DFT results

We ran r²SCAN+D3(BJ)-ATM on MgCd$_2$WO$_6$ (magnesium cadmium tungsten oxide) [R3, no. 146] (at p = 10 GPa) and found that its calculated E$_g$ (direct) is 3.215 eV.
We ran MACE-MPA-0+D3(BJ) (machine-learned potential) on Ag$_2$In$_2$GeO$_6$ [C2/m, no. 12] and found that its bulk elastic modulus is 79 GPa.
When In$_4$AlSbP$_4$ [Imm2, no. 44] is calculated with BEEF-vdW, the V/N is 27.3 Å³/atom.
We ran LDA on Sn2Bi2Te5 [Cm] (remark: doubtful: it includes the strain energy of another functional's geometry) and found that its E$_{form}$ is -0.17 eV atom⁻¹.